Simulation summary

According to HSE06@PBE, Ga2BAs3 [No. 36] has a calculated band gap of 1.38 eV.